First-principles data

Formula	Symmetry	Method	Remark	Computed min. direct gap [eV]
Cs2ZnGe3S8	P21/c	B3LYP	it relaxed far from the starting structure	3.66
antifluorite K2O	-	HSEsol	-	3.79